{"formula": "Mo2S6Sn", "sg": "P3m1, No. 156", "xc": "TASK", "remark": "doubtful: the gap is so narrow that the bands may be inverted", "reciprocal of the direction-averaged inverse hole effective mass [m₀]": 0.656}
{"formula": "Ca2S3Se3Sn4", "sg": "P2/m, No. 10", "xc": "PBEsol", "remark": "doubtful: the gap is so narrow that the bands may be inverted", "reciprocal of the direction-averaged inverse hole effective mass [m₀]": 0.150}
{"formula": "Mg2O4Si", "sg": "P-3m1, No. 164", "xc": "PBEsol", "reciprocal of the direction-averaged inverse hole effective mass [m₀]": 3.232}
{"formula": "BBrO3Sn2", "sg": "P321, No. 150", "xc": "PBEsol", "reciprocal of the direction-averaged inverse hole effective mass [m₀]": 0.977, "shear modulus (VRH average) [GPa]": 17.04, "E_Hill [GPa]": 44.34, "c11 [GPa]": 82.79, "c12 [GPa]": 49.97}
{"formula": "CsO3RbSn2", "sg": "R-3m, No. 166", "case": "shear strain of +1.2% between the [1-100] and [0001] directions", "xc": "PBEsol", "reciprocal of the direction-averaged inverse hole effective mass [m₀]": 0.206, "strain-induced change in total energy [meV per atom]": 0.147, "shearing stress (τ) [GPa]": 0.161}
{"formula": "AlGaO6W", "sg": "P-31c, No. 163", "xc": "LDA", "reciprocal of the direction-averaged inverse hole effective mass [m₀]": 1.001}
{"formula": "titanite-type CaGe2O5", "sg": "C2/c, No. 15", "case": "pressurized to 12 GPa", "xc": "GLLB-SC", "reciprocal of the direction-averaged inverse hole effective mass [m₀]": 2.730}
{"formula": "Hf3SnO8", "sg": "Cmmm", "xc": "PBEsol", "remark": "doubtful", "reciprocal of the direction-averaged inverse hole effective mass [m₀]": 0.838}
{"formula": "N2OTaY", "sg": "P4mm, No. 99", "case": "pressurized to 10 GPa", "xc": "TPSS", "reciprocal of the direction-averaged inverse hole effective mass [m₀]": 0.414}
{"formula": "AlLaO4Sr", "sg": "I4mm, No. 107", "xc": "TASK", "remark": "doubtful", "reciprocal of the direction-averaged inverse hole effective mass [m₀]": 1.730}
{"formula": "Ge2O6SnTi", "sg": "Fm-3m, No. 225", "xc": "mBJ", "remark": "doubtful", "reciprocal of the direction-averaged inverse hole effective mass [m₀]": 1.367}
{"formula": "AgGaS3Zn", "sg": "Cm, No. 8", "case": "(001) biaxial strain, ε_∥ = +2%, ε_⊥ = 0", "xc": "PBEsol", "remark": "doubtful", "reciprocal of the direction-averaged inverse hole effective mass [m₀]": 1.110}
{"formula": "Cs3SO4H", "sg": "P-43m", "xc": "PBEsol", "reciprocal of the direction-averaged inverse hole effective mass [m₀]": 0.502}
{"formula": "H8N2Pb4S2", "sg": "C2/c, No. 15", "xc": "r²SCAN+rVV10", "reciprocal of the direction-averaged inverse hole effective mass [m₀]": 0.572}
{"formula": "H2KO3PTe", "sg": "Cm, No. 8", "xc": "r2SCAN", "remark": "doubtful", "reciprocal of the direction-averaged inverse hole effective mass [m₀]": 1.730}
{"formula": "HfZr3S6Se2", "sg": "P3m1", "xc": "TM", "remark": "doubtful: the gap is so narrow that the bands may be inverted", "reciprocal of the direction-averaged inverse hole effective mass [m₀]": 0.268}
{"formula": "CH4", "sg": "I-43m, No. 217", "case": "pressurized to 1.5 GPa", "xc": "vdW-DF", "remark": "doubtful", "reciprocal of the direction-averaged inverse hole effective mass [m₀]": 1.808}
{"formula": "C4H20B4Br2N2O6", "sg": "P-1", "case": "at 3 GPa", "xc": "r²SCAN+D3(BJ)-ATM+SOC", "remark": "doubtful", "reciprocal of the direction-averaged inverse hole effective mass [m₀]": 3.878}
{"formula": "Br4C6O6Ru2", "sg": "C2/m, No. 12", "case": "shear strain of +2.4% between the [100] and [010] directions", "xc": "HSE06+D3", "remark": "doubtful", "reciprocal of the direction-averaged inverse hole effective mass [m₀]": 5.048}
{"formula": "C4O2Se4", "sg": "P21/c, No. 14", "xc": "r²SCAN+D3(BJ)", "reciprocal of the direction-averaged inverse hole effective mass [m₀]": 3.038}
{"formula": "Ag3TlHfS4", "sg": "P-43m", "xc": "PBEsol", "reciprocal of the direction-averaged inverse hole effective mass [m₀]": 0.740, "shear modulus (VRH average) [GPa]": 5.81, "E_Hill [GPa]": 16.65, "c11 [GPa]": 67.12, "c12 [GPa]": 29.20}
{"formula": "Ga2Mg2O5", "sg": "P63/mmc, No. 194", "case": "fixed Mg2In2O5 cell", "xc": "SCAN", "remark": "doubtful", "reciprocal of the direction-averaged inverse hole effective mass [m₀]": 3.974}
{"formula": "n-decane (C10H22)", "case": "pressurized to 0.5 GPa", "xc": "BEEF-vdW", "remark": "doubtful", "reciprocal of the direction-averaged inverse hole effective mass [m₀]": 1.664}
{"formula": "Br2Cl4Cs2S", "sg": "I4/mmm, No. 139", "xc": "LDA", "reciprocal of the direction-averaged inverse hole effective mass [m₀]": 2.129, "shear modulus (VRH average) [GPa]": 13.37, "E_Hill [GPa]": 34.55, "c11 [GPa]": 45.72, "c12 [GPa]": 15.03}
{"formula": "C10H8N2", "sg": "P21/c", "case": "+2% uniaxial strain along [001]", "xc": "rSCAN", "remark": "doubtful", "reciprocal of the direction-averaged inverse hole effective mass [m₀]": 4.133}
{"formula": "GeN4SiZn2", "sg": "I-42m, No. 121", "xc": "SCAN", "reciprocal of the direction-averaged inverse hole effective mass [m₀]": 1.229}
{"formula": "C3H9ClSi", "sg": "P21/m, No. 11", "case": "shear strain of +1.8% between the [001] and [010] directions", "xc": "MGGAC", "remark": "doubtful", "reciprocal of the direction-averaged inverse hole effective mass [m₀]": 2.251}
{"formula": "F7K3Si", "sg": "P4/mbm, No. 127", "xc": "PBEsol", "remark": "doubtful", "reciprocal of the direction-averaged inverse hole effective mass [m₀]": 5.676}
{"formula": "ZrPtS4", "sg": "P2/m", "case": "-1% uniaxial strain along [001]", "xc": "TASK", "reciprocal of the direction-averaged inverse hole effective mass [m₀]": 0.684}
{"formula": "BrFPb", "case": "freestanding sheet", "xc": "GLLB-SC", "remark": "doubtful", "reciprocal of the direction-averaged inverse hole effective mass [m₀]": 1.027}
{"formula": "AlAsB3P3", "sg": "Cm, No. 8", "xc": "vdW-DF-C09", "reciprocal of the direction-averaged inverse hole effective mass [m₀]": 0.345}
{"formula": "CS2", "sg": "P42/mnm", "xc": "rVV10", "remark": "doubtful", "reciprocal of the direction-averaged inverse hole effective mass [m₀]": 1.017}